First-principles data

At the HSE06+D3 level, W<sub>3</sub>Se<sub>3</sub>S<sub>2</sub>Te [Cm, #8] (sheared by +6.75% between the [100] and [010] axes) shows a computed minimum direct band gap of 1.837 eV, a median photon energy hν for optical transitions of 5.086 eV, a strain-induced change in total energy of 24.69 meV/atom and a σ<sub>shear</sub> of 5.822 GPa.

At the r²SCAN level, a two-dimensional crystal of ordered W<sub>0.5</sub>Mo<sub>0.5</sub>S<sub>1.5</sub>Se<sub>0.5</sub> (in-plane uniaxial ε = +1%, ⊥ shortest lattice translation) shows a computed minimum direct band gap of 1.672 eV.

According to HSEsol, ordered AlTe<sub>0.5</sub>Se<sub>0.5</sub> [P-6m2, #187] has a computed minimum direct band gap of 1.889 eV.

At the evGW0@PBEsol level, Na<sub>3</sub>TaF<sub>8</sub> [C2/c, #15] (4 GPa) shows a computed minimum direct band gap of 10.17 eV.

At the sX-LDA level, Th<sub>4</sub>N<sub>2</sub>Sb<sub>2</sub>SO [C222, #21] (same cell size and shape as Th<sub>4</sub>N<sub>2</sub>Bi<sub>2</sub>SO) shows a computed minimum direct band gap of 0.498 eV and a median photon energy hν for optical transitions of 2.973 eV.

According to HSE06+D3, C<sub>4</sub>Cl<sub>3</sub>CoO<sub>4</sub>Pb [R3, #146] (same cell size and shape as C<sub>4</sub>Cl<sub>3</sub>CoO<sub>4</sub>Ge) has a computed minimum direct band gap of 3.561 eV.

At the HSE06 level, Rb2TiBrCl5 [I4mm] (+1.5% uniaxial strain along [110]) shows a computed minimum direct band gap of 3.181 eV, a strain-induced change in total energy of 0.151 meV/atom and a tension-positive uniaxial stress of 0.160 GPa.

At the rVV10 level, CH<sub>6</sub>N<sub>3</sub>O<sub>4</sub>Re [P-1, #2] shows a computed minimum direct band gap of 3.260 eV.